PBEsol on HSE06 geometries gives a Ga–H defect pair (Ga(As)–Hᵢ) in gallium monoarsenide (charge 0, spin 1/2, about Cs symmetry, nucleus: As with 4 Ga at 2.44 to 2.46 Å, 4.11 Å from the atom with the most spin, mean of 2 alike) (remark: the isotropic part lacks core polarization; in a test radical the isotropic part was over 25% off the all-electron value) an A_iso(⁷⁵As) of 21.1 MHz and a ⁷⁵As dipolar hyperfine coupling A_dip (A∥ = A_iso + 2A_dip) of 13.7 MHz.

transition-state theory on rev-vdW-DF2//r2SCAN+rVV10 predicts that the reaction I* + H* → HI(g) (recombinative desorption) at the two atoms of one dimer (Ge-I and Sn-H) on otherwise uncovered germanium (001) surface with 2×1 periodicity (surface cell area 2.56 nm²) (remark: r2SCAN+rVV10 missed its lab check on barriers; the products lie above the transition state) has a lg(k/s⁻¹) at 300 °C of 3.2, a lg(k/s⁻¹) at 400 °C of 4.7 and a lg(k/s⁻¹) at 500 °C of 5.8.

r2SCAN predicts that a single Cl atom inserted into amorphous Ru₃₇Ta₃₇N₂₆ (in one cell, at the most stable site, with nearby atoms Ru 2.43, Ta 2.49, Ta 2.52, Ta 2.86, Ta 3.05, Ta 3.11 Å away, without zero-point energy) (remark: not checked against measurements; a site's energy may be too low, if the glass itself settled; a most stable site has a host atom moved to another place, and a lower one may have been missed; a learned potential made the glass) has an energy of solution per solute atom at the most favorable site with respect to gas-phase Cl₂ of -0.01 eV.

r2SCAN predicts that an ordered alloy formed by replacing 1 out of every 8 N atoms with Sb in aluminium nitride (P6₃mc) (B4 parent lattice, cell formula Al₈N₇Sb, cell symmetry P3m1, total charge 0) (remark: good to about 1 Å³) has a volume difference from the pure host crystal per antimony atom of 27.0 Å³.

r2SCAN+rVV10 predicts that a C atom (in C2H2; bonded to H and C, and to C of the surface) of reacted C2H2 (turned into C3H5 (with CH3 from the slab, on Si)) on α-cristobalite SiO₂(101) with OSiMe3 and OH coverages of 2.4 and 2.4 nm⁻² (θ = 0.61 nm⁻²) (remark: one of several forms of this termination; other products may be lower) has a carbon–hydrogen bond length of 1.09 Å, a C–C bond length of 1.34 Å, a C–C bond length to the surface of 1.49 Å and a vertical offset Δz from the highest non-H atom of the pre-adsorption surface of -1.7 Å.

ωB97M-V//ωB97X-D3(BJ) predicts that the gas-phase protolysis AlH(CH3CH(CH3)O)(CH3) + H2 → AlH2(CH3CH(CH3)O) + CH4 has a ΔrH(298 K) of -9.9 kJ/mol, a Gibbs free energy of the products relative to the reactants at 100 °C and 1 bar of -16.0 kJ/mol, a Gibbs free energy of the products relative to the reactants at 200 °C and 1 bar of -17.9 kJ/mol, a Gibbs free energy of the products relative to the reactants at 300 °C and 1 bar of -19.5 kJ/mol and a Gibbs free energy of the products relative to the reactants at 400 °C and 1 bar of -20.9 kJ/mol.

PBEsol (partly with r2SCAN force constants) + T-matrix and Boltzmann transport gives interstitial Cl in 4H-SiC (P63mc) (4H polytype, charge +1, no free-carrier scattering, 1e20 defects/cm³, averaged over directions) (remark: the same calculation in r2SCAN missed its lab check on dopants that give free carriers; the defect's scattering is probably a little low) a phonon thermal conductivity at room temperature including only the defect's force-constant perturbation and not its mass of 293 W/m·K.

HSE06 predicts that an interstitial W atom (Wᵢ) in gallium mononitride (charge +2, spin 1, about Cs symmetry, nucleus: Ga with 4 N at 1.91 to 2.00 Å, 2.86 Å from the atom with the most spin) (remark: the isotropic part lacks core polarization) has a ⁶⁹Ga principal hyperfine coupling constant (smallest in magnitude) of 42.6 MHz, an intermediate-magnitude principal value of the ⁶⁹Ga hyperfine tensor of 43.3 MHz and a gallium-69 hyperfine parameter along the principal axis of strongest coupling of 49.6 MHz.

r2SCAN gives an O atom (bonded to 3 In and 1 Zn; 2.90 Å from the defect) at an O vacancy holding one H (charge +1; as H on metal; the missing O was bonded to 2 In, 1 Ga and 1 Zn; nearest metals Ga at 1.9 Å, Zn at 2.1 Å, In at 2.3 Å, In at 2.7 Å and In at 3.2 Å) in amorphous oxide with a metal composition of In:Ga:Zn = 3:2:1 (remark: such values missed their lab check; a learned potential made the glass; the sign means little, as η is near 1) a NQCC C_Q for ¹⁷O of 2.06 MHz and a η (EFG) of 0.98.

transition-state theory on r2SCAN+rVV10 with PBEsol's prefactor predicts that a single Co adatom at an A step (with a square microfacet) of Rh(111) (remark: this method missed its lab check on barriers; the slab's magnetism may be an artefact) has a hopping rate per path for step descent at 25 °C of 47000 s⁻¹, a hopping rate per path for step descent at 100 °C of 1.7e+06 s⁻¹, a hopping rate per path for step descent at 250 °C of 1.1e+08 s⁻¹ and a hopping rate per path for step descent at 400 °C of 1e+09 s⁻¹.

r2SCAN+rVV10 gives HfO₂:Sc,P (3.12 and 3.12 cat%, respectively) in the monoclinic P21/c phase (cell and ions relaxed to zero stress, single Hf₃₀ScPO₆₄ SQS cell) (remark: not checked against measurements) an arithmetic mean of the Voigt and Reuss bulk moduli of 213 GPa and a Hill-averaged shear modulus of 90 GPa.

r2SCAN predicts that an O atom (bonded to 3 In; 3.10 Å from the defect) at an O vacancy (charge 0; the missing O was bonded to 3 In and 1 Zn; nearest metals In at 1.6 Å, In at 2.1 Å, In at 2.4 Å, Zn at 2.7 Å and In at 3.7 Å) in amorphous InZnO_x (In/Zn = 2/1) (remark: such values missed their lab check; a learned potential made the glass; it may ionize in a larger cell) has a NQCC C_Q for ¹⁷O of 3.82 MHz and a η (EFG) of 0.34.

r2SCAN gives an In atom (bonded to 5 O; to 6 O without the defect; 2.00 Å from the defect) at an O vacancy (charge +2; the missing O was bonded to 4 In; nearest metals In at 2.0 Å, In at 2.6 Å, In at 2.6 Å, In at 2.7 Å and In at 3.6 Å) in amorphous oxide with a metal composition of In:Ga:Zn = 4:1:1 (remark: not checked against measurements; a learned potential made the glass; includes a lasting rearrangement of the glass; without the cell's charged background, about 0.2 eV higher per unit of positive charge; with the core hole its sign may differ) a ΔEB(In 1s, initial state) with respect to the pristine-film In average of 0.17 eV and an In 1s BE shift (initial state only, same atom, defective minus pristine) of -0.19 eV.

r2SCAN ΔSCF gives a Zn atom (neighbours O at 1.94, 1.94 and 1.98 Å; H at 1.81 Å; nearest metal Zn at 2.73 Å; 1.81 Å from the defect) at an O vacancy holding one H (charge +1; as H on metal; the missing O was bonded to 4 Zn; nearest metals Zn at 1.9 Å, Zn at 1.9 Å, Zn at 2.0 Å, Zn at 2.5 Å and Zn at 3.5 Å) in amorphous InZnO_x (In/Zn = 1/2) (remark: not checked against measurements; a learned potential made the glass; without the cell's charged background, about 0.2 eV higher per unit of positive charge) a core-electron binding energy shift ΔCEBE of Zn 2p from the Zn mean in the defect-free film of 0.47 eV.

r2SCAN on r2SCAN+rVV10 geometries gives intact adsorbed AlMe3 on NH/TiN(111) (1 ML, bulk-continuation N sites) (θ = 1.08 nm⁻²) (remark: an idealized termination) a post-adsorption work function φ of 4.05 eV.

ωB97X-D3(BJ) gives the transition state of the gas-phase oxidative addition Rh(hfac)(CO)2 + CH4 → RhH(hfac)(CH3)(CO)2 (singlet path; hfac: hexafluoroacetylacetonate) a r(C–H) for the bond being broken of 1.53 Å, a MBO of the breaking C–H bond of 0.35, a bond-forming Rh···C distance of 2.14 Å, a Mayer bond order (MBO) of the Rh–C bond being formed of 0.68, a bond-forming Rh···H distance of 1.57 Å and a Mayer bond order (MBO) of the Rh–H bond being formed of 0.69.

rev-vdW-DF2 predicts that the transition state for diffusion of N into the Si-terminated NbSi2(10-12) surface (1.0 N atoms/nm², between its most stable site on the surface and that up to 2.15 Å deep) has a perpendicular height of nitrogen measured from the outermost atoms of the clean surface of -1.03 Å, a minimum N–Si interatomic distance of 1.71 Å, a minimum N–Nb interatomic distance of 2.02 Å and a Bader net atomic charge Q(N) of -1.72 e.

r2SCAN predicts that a Ga atom (bonded to 4 O; 2.91 Å from the defect) at an O vacancy (charge +2; the missing O was bonded to 2 Ga and 1 Zn; nearest metals Zn at 2.6 Å, Ga at 2.9 Å, Ga at 3.0 Å, Zn at 3.1 Å and Zn at 3.2 Å) in amorphous oxide with a metal composition of In:Ga:Zn = 1:1:2 (remark: not checked against measurements; a learned potential made the glass; includes a lasting rearrangement of the glass; without the cell's charged background, about 0.2 eV higher per unit of positive charge; with the core hole its sign may differ) has a ΔEB(Ga 1s, initial state) with respect to the pristine-film Ga average of 0.67 eV and a Ga 1s BE shift (initial state only, same atom, defective minus pristine) of 0.66 eV.

r2SCAN+rVV10 predicts that the reaction O-H* + MgCp2 → O-Mg(C5H5)* + CpH (first ligand exchange) on Ge(100)-(2×1):OH,H with one OH and one H per dimer and the OH groups aligned along one side of the row (surface cell area 1.28 nm²) has a transition-state interatomic distance of the H–C bond made in the reaction of 1.32 Å, a transition-state interatomic distance of the Mg–O bond made in the reaction of 2.00 Å, a transition-state interatomic distance of the O–H bond broken in the reaction of 1.31 Å, a TS bond length r(Mg–C), shortest of 5 bonds broken in the reaction of 2.66 Å, a TS bond length r(Mg–C), longest of 5 bonds broken in the reaction of 3.57 Å and a minimum possible magnitude of the imaginary frequency at the saddle point of 972 1/cm.

HISS predicts that P on Si's site next to P on Si's site in β-Si3N4 (P63/m) (net spin 1 μB at charge +1 and 0 μB at charge 0, in a metastable form at charge +1) (remark: it has rearranged away from the named sites; one charge is never the lowest (negative U)) has a mass-weighted displacement ΔQ between charge states +1 and 0 of 2.18 amu^½ Å and a max. atomic displacement, +1/0 of 0.36 Å.

CCSD(T)//ωB97X-D3(BJ) predicts that SiHCl₂CH₂CH₃ + Zn(C₂H₅)₂ → SiCl₂(CH₂CH₃)₂ + ZnH(C₂H₅) (gas-phase ligand exchange) (remark: not checked against measurements) has a ΔrH(298 K) of -32.3 kJ/mol.

DD-r2SCAN gives substitutional N on the O site (N(O)) in A-lanthanum(III) oxide (spin magnetic moments of 2 and 1 μB in charge states +3 and +2, respectively) (remark: one charge is never the lowest (negative U); the host also self-traps holes; such values missed their lab check) a spectral width of the emission at T = 0 K (h⁺ capture, initial q = +2) of 0.47 eV.

HSE06 (relaxed in HSE06) gives interstitial hydrogen in amorphous Ga₂O₃ (sample #3, 180 atoms) (remark: a learned potential made the glass; the activation energy is too high, to judge by measurements) a macroscopic migration barrier, highest saddle on the easiest long-range path minus deepest-site energy, q = +1 of 1.05 eV.

r2SCAN predicts that Al substituting for Mo at the coincidence interface of tetragonal MoSi2(110) with bcc Ta(110) (one solute atom per 1.06 nm², matched at 3:7 surface cells, rotated by 24.7°, Ta strained by 1.4% and -3.1%) (remark: this method missed its lab check; an idealized interface, with no sites tried inside the Ta; the conductor would break within itself first) has a Rice-Wang ΔW_sep per solute, solute retained on the cleaved Ta surface (< 0 embrittling) of -0.42 eV and a work of separation with solute minus that without, per area (solute on the Ta side of the fracture) of -0.06 J m-2.